Simulation summary

crystal	symmetry	theory	incompressibility [GPa]
TiVGe2Si2	F222	PET-OMat-S (machine-learned potential)	140
Mg4PdAg2	R-3m, rhombohedral	hybrid DFT (HSE06)	59